First-principles data

ZnHgC4N4S4 (P1), neutral C antisite on the N site (C_N), 28-atom cell | r2SCAN | mean outward shift of the defect site's first shell of neighbours 0.148 Å | largest shift of a host atom 0.165 Å
Mg3Y3PtPd2 (P31m), neutral Mg-on-Pd antisite, 54-atom cell | r2SCAN | mean outward shift of the defect site's first shell of neighbours 0.123 Å | largest shift of a host atom 0.148 Å
Ni9Sn2Sb (I4/mmm), neutral Ni vacancy (site 2 of 4), 48-atom cell | r2SCAN | mean outward shift of the defect site's first shell of neighbours -0.018 Å | largest shift of a host atom 0.121 Å
ZnRh6Ir (P4/mmm), neutral missing Rh atom (v_Rh) (next to 8 Rh and 4 Zn), 32-atom cell | r2SCAN | mean outward shift of the defect site's first shell of neighbours -0.020 Å | largest shift of a host atom 0.055 Å
Co7Zr4Ge6 (Im-3m), neutral Zr antisite on the Co site (Zr_Co) (6-fold site), 34-atom cell | r2SCAN | mean outward shift of the defect site's first shell of neighbours 0.107 Å | largest shift of a host atom 0.107 Å
ZnSn2O3 (Pmmn), neutral missing O atom (v_O) (next to 2 Sn and 2 Zn), 24-atom cell | r²SCAN+rVV10 | mean outward shift of the defect site's first shell of neighbours -0.220 Å | largest shift of a host atom 0.966 Å
Al3Co2Nb (P4/mmm), neutral missing Co atom (v_Co), 24-atom cell | r2SCAN | mean outward shift of the defect site's first shell of neighbours -0.064 Å | largest shift of a host atom 0.072 Å
Mo2WTa2Si3 (C2/c), neutral missing Si atom (v_Si) (next to 4 Mo, 2 Si and 4 Ta), 32-atom cell | r2SCAN | mean outward shift of the defect site's first shell of neighbours -0.026 Å | largest shift of a host atom 0.067 Å
Pd4Zr3Ge2Si2 (C2/m), neutral missing Zr atom (v_Zr) (6-fold site), 33-atom cell | r2SCAN | mean outward shift of the defect site's first shell of neighbours -0.035 Å | largest shift of a host atom 0.057 Å
SnPt2La5 (Fmmm), neutral Sn antisite on the Pt site (Sn_Pt) (site 2 of 2), 32-atom cell | r2SCAN | mean outward shift of the defect site's first shell of neighbours 0.137 Å | largest shift of a host atom 0.265 Å
chalcopyrite AgAlS2 (I-42d), neutral Al vacancy, 40-atom cell | r2SCAN | mean outward shift of the defect site's first shell of neighbours -0.065 Å | largest shift of a host atom 0.205 Å
Co5Nb4Sb5 (I-4), neutral missing Sb atom (v_Sb) (4-fold site), 28-atom cell | r2SCAN | mean outward shift of the defect site's first shell of neighbours -0.004 Å | largest shift of a host atom 0.058 Å
Ga6V6Hf (Immm), neutral Ga antisite on the vanadium site (Ga_V) (site 1 of 2), 26-atom cell | r2SCAN | mean outward shift of the defect site's first shell of neighbours 0.062 Å | largest shift of a host atom 0.161 Å
Sc3N2 (P-3m1), neutral missing Sc atom (v_Sc) (3-fold site), 35-atom cell | r2SCAN | mean outward shift of the defect site's first shell of neighbours 0.150 Å | largest shift of a host atom 0.150 Å
SnCdO3 (R3c), neutral Sn antisite on the Cd site (Sn_Cd), 40-atom cell | HSE06 | mean outward shift of the defect site's first shell of neighbours 0.125 Å | largest shift of a host atom 0.143 Å
Rh5Ti4Sc (P4/mmm), neutral Ti antisite on the Rh site (Ti_Rh) (site 2 of 3), 40-atom cell | r2SCAN | mean outward shift of the defect site's first shell of neighbours 0.014 Å | largest shift of a host atom 0.251 Å
Al6Ag6Ca (C2/m), neutral Ca antisite on the Ag site (Ca_Ag) (site 1 of 3), 26-atom cell | r2SCAN | mean outward shift of the defect site's first shell of neighbours 0.082 Å | largest shift of a host atom 0.747 Å
SnZnKCs (Ama2), neutral missing Sn atom (v_Sn), 32-atom cell | r2SCAN | mean outward shift of the defect site's first shell of neighbours -0.326 Å | largest shift of a host atom 0.666 Å
AgLaOSe (P4/nmm), neutral missing Se atom (v_Se), 32-atom cell | r2SCAN | mean outward shift of the defect site's first shell of neighbours -0.247 Å | largest shift of a host atom 0.253 Å
Al3Ga5Ca2 (P-4m2), neutral Ga antisite on the Al site (Ga_Al) (5-fold site), 30-atom cell | r2SCAN | mean outward shift of the defect site's first shell of neighbours -0.029 Å | largest shift of a host atom 0.063 Å
InGa6P7 (R3), neutral Ga vacancy (site 2 of 2), 28-atom cell | r2SCAN | mean outward shift of the defect site's first shell of neighbours -0.044 Å | largest shift of a host atom 0.179 Å
Cu6Ca2P5 (I4/mmm), neutral missing P atom (v_P) (site 1 of 3), 26-atom cell | r2SCAN | mean outward shift of the defect site's first shell of neighbours 0.048 Å | largest shift of a host atom 0.160 Å
Ni2PtFe (P4/mmm), neutral Fe antisite on the Ni site (Fe_Ni), 32-atom cell | r2SCAN | mean outward shift of the defect site's first shell of neighbours 0.012 Å | largest shift of a host atom 0.020 Å
Ni3PdPt2Fe2 (P4mm), neutral missing Ni atom (v_Ni) (next to 4 Fe, 4 Ni and 4 Pt), 32-atom cell | PBEsol | mean outward shift of the defect site's first shell of neighbours -0.022 Å | largest shift of a host atom 0.047 Å
FeMn2Sr3O9 (P3m1), neutral Mn antisite on the Sr site (Mn_Sr) (site 3 of 3), 45-atom cell | r2SCAN | mean outward shift of the defect site's first shell of neighbours -0.112 Å | largest shift of a host atom 0.581 Å
La6SiP2S3 (C2/m), neutral missing S atom (v_S) (site 2 of 2), 36-atom cell | r2SCAN | mean outward shift of the defect site's first shell of neighbours 0.046 Å | largest shift of a host atom 0.057 Å
CuLi6B4O10 (P1), neutral missing O atom (v_O) (site 8 of 10), 42-atom cell | r2SCAN | mean outward shift of the defect site's first shell of neighbours -0.268 Å | largest shift of a host atom 0.442 Å
VZrO4 (P2/c), neutral missing Zr atom (Va_Zr), 24-atom cell | r2SCAN | mean outward shift of the defect site's first shell of neighbours 0.210 Å | largest shift of a host atom 0.273 Å
Sn4Pt3La2Mg (P-4m2), neutral missing Pt atom (v_Pt) (4-fold site), 30-atom cell | r2SCAN | mean outward shift of the defect site's first shell of neighbours 0.040 Å | largest shift of a host atom 0.062 Å
Zn7MgO8 (Cm), neutral missing O atom (v_O) (site 3 of 6), 32-atom cell | r2SCAN | mean outward shift of the defect site's first shell of neighbours -0.133 Å | largest shift of a host atom 0.250 Å
Ti3Te (Pm-3n), neutral missing Ti atom (v_Ti), 32-atom cell | r2SCAN | mean outward shift of the defect site's first shell of neighbours 0.019 Å | largest shift of a host atom 0.180 Å
Sn2Ni3CuSb (Cm), neutral missing Cu atom (v_Cu), 35-atom cell | r2SCAN | mean outward shift of the defect site's first shell of neighbours -0.001 Å | largest shift of a host atom 0.162 Å